Rb4GaI5 [I4] by r2SCAN meta-GGA (remark: without LO-TO splitting) => highest Γ-point phonon frequency 98 cm⁻¹
MgSc2SnN4 [#121] by r2SCAN meta-GGA (remark: without LO-TO splitting) => highest Γ-point phonon frequency 641 cm⁻¹
Al3As2P [#44] by MACE-MPA-0+D3(BJ) (machine-learned potential) (remark: without LO-TO splitting) => highest Γ-point phonon frequency 406 cm⁻¹
HfCo2In [Fm-3m] by SevenNet-l3i5 (machine-learned potential) (remark: without LO-TO splitting) => highest Γ-point phonon frequency 185 cm⁻¹
Rb4Sr4AsPBi2 [#107], constrained to the Cs4Sr4AsPBi2 lattice by HSEsol (remark: without LO-TO splitting) => highest Γ-point phonon frequency 187 cm⁻¹
Sc2NiAs [#38] by DFT-LDA (remark: without LO-TO splitting) => highest Γ-point phonon frequency 275 cm⁻¹
Ni2In3 [#164] by BEEF-vdW (remark: without LO-TO splitting) => highest Γ-point phonon frequency 191 cm⁻¹
CdSc2SeTe3 [#1] by vdW-DF2 (remark: without LO-TO splitting) => highest Γ-point phonon frequency 254 cm⁻¹